Computed values

[MACE-MPA-0 (machine-learned potential)] Ca2MgPbGe2 (P-4m2, no. 115), (110) in-plane biaxial strain of -2.4%: elastic strain energy = 8.527 meV per atom, mean biaxial stress (tension positive) = -2.105 GPa
[SevenNet-0 (machine-learned potential)] Mg6S5Se (P3m1, no. 156), (10-10) in-plane biaxial strain of -1%: elastic strain energy = 1.247 meV per atom, mean biaxial stress (tension positive) = -0.840 GPa
[PET-OMat-S+D3(BJ) (machine-learned potential)] ordered Ga1.5Al0.5O3 (Cm, no. 8), -1% strain applied along the [010] axis: elastic strain energy = 0.953 meV per atom, applied uniaxial stress (σ > 0 for tension) = -2.935 GPa
[MACE-MPA-0 (machine-learned potential)] ordered In0.8Al0.2As (I-4m2, no. 119), -0.8% strain applied along the [100] axis: elastic strain energy = 0.362 meV per atom, applied uniaxial stress (σ > 0 for tension) = -0.511 GPa